First-principles data

Crystal; Case; Functional; Remark; log10 of the uptake rate on oxidised Cu over that on SiOCH at 250 °C; log10 of the uptake rate on oxidised Cu over that on SiOCH at 350 °C
Cu₂O(100) (native Cu oxide model, 5.6 bridging OH/nm²) vs. methylated a-SiO₂ (SiOCH model, 2.8 Si-CH₃/nm² and 1.4 OH/nm²); "initial uptake of bis(ethylcyclopentadienyl)ruthenium after the inhibitor acetylacetone (enol) (100 Pa; a layer with a one-molecule gap in each cell wherever it stays), p_precursor = 10 Pa"; transition-state theory on optB88-vdW//r²SCAN+rVV10 (no better than guessing on published processes); "r2SCAN+rVV10 missed its lab check on sticking probabilities; first steps on ideal surfaces, not a film's selectivity; one patch of a glass that a learned potential made; the slab may have a lower form; this approach missed its lab check on selectivity; uptake on SiOCH may be too high; uptake on oxidised Cu may be too low"; 5.9; 4.2